F-terminated m-HfO₂(1̄11) (18.3 F nm⁻²), C atom (bonded to O and 2 C) of intact adsorbed acetone, coverage 0.76 per nm²; HSE06 ΔSCF on r²SCAN+rVV10 geometries (remark: its lab check passed, but had no case like this; the surface is metastable, as it has a lower form; a bond of the surface opens; less sure, as electrons probably drifted into a level that the hole pulls down); C 1s BE (vs. E_vac of the adsorbate-free surface, one-point calibration to experiment) 295.37 eV